DFT results

compound	case	functional	remark	O 1s XPS binding energy shift (initial-state approximation) referenced to the mean of all O sites in the defect-free film [eV]	change in the atom's initial-state O 1s binding energy on introducing the defect [eV]
In-Ga-Zn oxide (amorphous, 4:1:1 metal atomic ratio)	O atom (bonded to 2 In and 2 Ga; 3.21 Å from the defect) at an O vacancy holding one H (charge +1; as H on metal; the missing O was bonded to 4 In; nearest metals In at 2.1 Å, In at 2.3 Å, In at 2.5 Å, In at 2.6 Å and Ga at 3.3 Å)	r²SCAN	not checked against measurements; a learned potential made the glass; without the cell's charged background, about 0.2 eV higher per unit of positive charge; with the core hole its sign may differ	0.56	-0.01
amorphous Ga-Zn oxide (Ga:Zn = 2:1)	O atom (bonded to 3 Ga; 2.93 Å from the defect) at an O vacancy (charge +2; the missing O was bonded to 3 Ga; nearest metals Ga at 1.9 Å, Ga at 1.9 Å, Ga at 2.1 Å, Ga at 3.2 Å and Zn at 3.5 Å)	r²SCAN	not checked against measurements; a learned potential made the glass; includes a lasting rearrangement of the glass; without the cell's charged background, about 0.2 eV higher per unit of positive charge; with the core hole its sign may differ	0.69	-0.05
amorphous In-Ga-Zn oxide (In:Ga:Zn = 2:1:3)	O atom (bonded to 1 In, 1 Ga and 1 Zn; 2.71 Å from the defect) at interstitial H (charge -1; as H on metal; nearest metals Ga at 1.6 Å, Zn at 1.9 Å, Zn at 3.1 Å, In at 3.2 Å and In at 3.3 Å)	r²SCAN	not checked against measurements; a learned potential made the glass; usually not the lowest form at this charge; includes a lasting rearrangement of the glass; without the cell's charged background, about 0.2 eV higher per unit of positive charge; with the core hole its sign may differ	-0.38	-0.15
amorphous In-Ga-O with In:Ga = 1:5	O atom (bonded to 3 Ga; 2.98 Å from the defect) at an O vacancy holding one H (charge +1; as H on metal; the missing O was bonded to 3 Ga; nearest metals Ga at 1.8 Å, Ga at 2.0 Å, Ga at 2.1 Å, Ga at 3.1 Å and Ga at 3.6 Å)	r²SCAN	not checked against measurements; a learned potential made the glass; without the cell's charged background, about 0.2 eV higher per unit of positive charge; with the core hole its sign may differ	-0.08	-0.22
low-density a-InGaZnO₄ model with ρ = 4.75 g·cm⁻³	O atom (bonded to 1 In, 1 Ga and 1 Zn; 3.14 Å from the defect) at an O vacancy holding one H (charge +1; as H on metal; the missing O was bonded to 2 In and 1 Ga; nearest metals Ga at 1.7 Å, In at 2.2 Å, In at 2.3 Å, Ga at 3.0 Å and Zn at 3.1 Å)	r²SCAN	not checked against measurements; a learned potential made the glass; without the cell's charged background, about 0.2 eV higher per unit of positive charge; with the core hole its sign may differ	-0.43	-0.44
In-Ga-Zn oxide (amorphous, 1:4:1 metal atomic ratio)	O atom (bonded to 1 Ga and 3 Zn; to 1 Ga and 2 Zn without the defect; 3.71 Å from the defect) at interstitial H (charge +1; as a hydroxyl; nearest metals Ga at 2.4 Å, Ga at 2.4 Å, Zn at 2.4 Å, Ga at 2.8 Å and Zn at 3.1 Å)	r²SCAN	not checked against measurements; a learned potential made the glass; without the cell's charged background, about 0.2 eV higher per unit of positive charge; with the core hole its sign may differ	0.51	0.59
In-Ga-Zn oxide (amorphous, 3:2:1 metal atomic ratio)	O atom (bonded to 3 In and 1 Zn; 3.59 Å from the defect) at an O vacancy (charge +2; the missing O was bonded to 1 In, 1 Ga and 2 Zn; nearest metals In at 2.2 Å, Zn at 2.3 Å, Ga at 2.5 Å, Zn at 2.6 Å and In at 3.6 Å)	r²SCAN	not checked against measurements; a learned potential made the glass; includes a lasting rearrangement of the glass; without the cell's charged background, about 0.2 eV higher per unit of positive charge; with the core hole its sign may differ	0.06	0.03
amorphous In-Ga-O with In:Ga = 2:1	O atom (bonded to 4 In; 2.94 Å from the defect) at an O vacancy holding one H (charge +1; as H on metal; the missing O was bonded to 4 In; nearest metals In at 2.0 Å, In at 2.2 Å, In at 2.3 Å, In at 2.6 Å and In at 3.6 Å)	r²SCAN	not checked against measurements; a learned potential made the glass; without the cell's charged background, about 0.2 eV higher per unit of positive charge; with the core hole its sign may differ	-0.14	0.08
amorphous Ga-Zn oxide (Ga:Zn = 5:1)	O atom (bonded to 3 Ga; 2.67 Å from the defect) at an O vacancy with one H 2.8 Å away (charge -1; as H on metal; the missing O was bonded to 3 Ga; the metals nearest to the vacant site are Ga at 1.5 Å, Ga at 1.6 Å, Ga at 2.3 Å, Ga at 2.9 Å and Ga at 3.1 Å)	r²SCAN	not checked against measurements; a learned potential made the glass; metals trap two of the electrons; without the cell's charged background, about 0.2 eV higher per unit of positive charge; with the core hole its sign may differ	0.05	0.23
amorphous Ga-Zn-O with Ga:Zn = 1:2	O atom (bonded to 2 Ga and 1 Zn; 2.98 Å from the defect) at an O vacancy with one H 4.0 Å away (charge -1; as H on metal; the missing O was bonded to 1 Ga and 2 Zn; the metals nearest to the vacant site are Zn at 1.4 Å, Zn at 1.7 Å, Ga at 2.1 Å, Ga at 3.1 Å and Zn at 3.2 Å)	r²SCAN	not checked against measurements; a learned potential made the glass; metals trap two of the electrons, and in HSE06 such forms are almost never as stable as charge +1; without the cell's charged background, about 0.2 eV higher per unit of positive charge; with the core hole its sign may differ	0.07	0.11
amorphous In-Zn-O with In:Zn = 1:5	O atom (bonded to 1 In and 3 Zn; 2.62 Å from the defect) (the higher in shift of 2 such) at an O vacancy with one H 2.7 Å away (charge -1; as H on metal; the missing O was bonded to 4 Zn; the metals nearest to the vacant site are Zn at 1.6 Å, Zn at 1.7 Å, Zn at 1.7 Å, Zn at 2.8 Å and Zn at 3.1 Å)	r²SCAN	not checked against measurements; a learned potential made the glass; metals trap two of the electrons, and in HSE06 such forms are almost never as stable as charge +1; without the cell's charged background, about 0.2 eV higher per unit of positive charge; with the core hole its sign may differ	-0.10	-0.49
In-Ga-Zn oxide (amorphous, 2:3:1 metal atomic ratio)	O atom (bonded to 1 In and 2 Ga; 2.72 Å from the defect) at interstitial H (charge -1; as H on metal; nearest metals Ga at 1.6 Å, In at 1.9 Å, Ga at 2.9 Å, In at 3.3 Å and Ga at 3.4 Å)	r²SCAN	not checked against measurements; a learned potential made the glass; usually not the lowest form at this charge; includes a lasting rearrangement of the glass; without the cell's charged background, about 0.2 eV higher per unit of positive charge; with the core hole its sign may differ	-0.55	-0.05
In-Ga-Zn oxide (amorphous, 3:1:1 metal atomic ratio)	O atom (bonded to 2 In and 1 Zn; 2.61 Å from the defect) at an O vacancy holding two H (charge 0; as two H on metals; the missing O was bonded to 2 In and 1 Ga; nearest metals In at 1.8 Å, Ga at 2.0 Å, In at 2.9 Å, Zn at 3.1 Å and In at 3.3 Å)	r²SCAN	not checked against measurements; a learned potential made the glass; includes a lasting rearrangement of the glass; with the core hole its sign may differ	-0.37	-0.03
amorphous Ga-Zn oxide (Ga:Zn = 1:5)	O atom (bonded to 4 Zn; 3.66 Å from the defect) at an O vacancy with one H 2.3 Å away (charge -1; as H on metal; the missing O was bonded to 1 Ga and 3 Zn; the metals nearest to the vacant site are Zn at 1.3 Å, Ga at 1.5 Å, Zn at 2.0 Å, Zn at 2.4 Å and Zn at 3.5 Å)	r²SCAN	not checked against measurements; a learned potential made the glass; metals trap two of the electrons, and in HSE06 such forms are almost never as stable as charge +1; without the cell's charged background, about 0.2 eV higher per unit of positive charge; with the core hole its sign may differ	-0.03	0.13
In-Ga-Zn oxide (amorphous, 5:1:6 metal atomic ratio)	O atom (bonded to 4 In; to 3 In and 1 Zn without the defect; 2.38 Å from the defect) at an O vacancy holding one H (charge -1; as H on metal; the missing O was bonded to 3 In and 1 Zn; nearest metals Zn at 1.7 Å, In at 1.9 Å, In at 2.7 Å, Zn at 3.1 Å and In at 3.2 Å)	r²SCAN	not checked against measurements; a learned potential made the glass; metals trap two of the electrons, and in HSE06 such forms are almost never as stable as charge +1; without the cell's charged background, about 0.2 eV higher per unit of positive charge; with the core hole its sign may differ	0.32	0.08
amorphous In-Zn oxide (In:Zn = 5:1)	O atom (bonded to 3 In and 1 Zn; 3.89 Å from the defect) at an O vacancy with one H 4.1 Å away (charge +1; as H on metal; the missing O was bonded to 4 In; the metals nearest to the vacant site are In at 2.2 Å, In at 2.3 Å, In at 2.5 Å, In at 2.7 Å and Zn at 2.9 Å)	r²SCAN	not checked against measurements; a learned potential made the glass; without the cell's charged background, about 0.2 eV higher per unit of positive charge; with the core hole its sign may differ	-0.53	-0.03
amorphous In-Ga-Zn oxide (In:Ga:Zn = 1:2:1)	O atom (bonded to 1 In and 2 Ga; 3.76 Å from the defect) at interstitial H (charge +1; as a hydroxyl; nearest metals Ga at 2.4 Å, Zn at 2.6 Å, Ga at 2.7 Å, Ga at 3.3 Å and In at 3.4 Å)	r²SCAN	not checked against measurements; a learned potential made the glass; without the cell's charged background, about 0.2 eV higher per unit of positive charge; with the core hole its sign may differ	0.81	0.23
amorphous Ga-Zn-O with Ga:Zn = 1:1	O atom (bonded to 3 Zn; to 1 Ga and 2 Zn without the defect; 3.20 Å from the defect) at an O vacancy holding two H (charge 0; as two H on metals; the missing O was bonded to 2 Ga and 1 Zn; nearest metals Ga at 1.7 Å, Ga at 2.9 Å, Ga at 3.1 Å, Zn at 3.6 Å and Ga at 3.7 Å)	r²SCAN	not checked against measurements; a learned potential made the glass; includes a lasting rearrangement of the glass; with the core hole its sign may differ	-0.62	-0.34